Within DFT (LDA), OS<sub>3</sub>Zn<sub>4</sub> in P-43m is found to have a calculated bandgap of 0.90 eV.
Within DFT-HSE06, MoNb<sub>4</sub>W in P-3m1 is found to have a calculated bandgap of 0.00 eV.